Simulation summary

compound	symmetry	case	method	result
Li(CF4)3(PF6)	P-1	-	r²SCAN+rVV10	modulus of rigidity 3 GPa; Young's modulus 7 GPa
CuCoSe2	#8	-	r2SCAN	magnetic moment 0.00 μB/atom
Pd3InAs3	#36	-	r²SCAN+rVV10	ΔEf -0.37 eV atom⁻¹
zinc-blende GaBi	-	treated as non-magnetic	r²SCAN+rVV10	ΔEf 0.01 eV atom⁻¹
Ti4Fe3CoSb4	#215	-	r2SCAN	bulk elastic modulus 112 GPa
MnHf3Mo8O32	#166	-	r²SCAN+U	V/N 24.9 A^3/atom
Li2FeO3	C2/m	-	r²SCANh	V/N 8.5 A^3/atom
Ca3SiSe5	C2	-	r2SCAN	calculated direct band gap 2.95 eV
CoAlO3	#148	-	r2SCAN	magnetic moment 0.00 μB/atom
BaAgAs(10-11)	#187	-	r2SCAN	specific surface energy 0.75 J/m²
Fe3AlN4	P-43m	-	r2SCAN	magnetic moment 0.00 μB/atom
VCoB4	#166	-	r²SCAN, harmonic	lowest zone-center optical phonon frequency from r2SCAN (imaginary modes shown as negative) 140 1/cm; r2SCAN maximum zone-center phonon frequency without the nonanalytic correction 907 1/cm; lowest wavenumber of the cell-doubling phonons calculated with r2SCAN (negative if imaginary) -94 1/cm; phonon ω_min (r2SCAN, negative if imaginary, else 0) -94 1/cm; highest r2SCAN phonon frequency 954 1/cm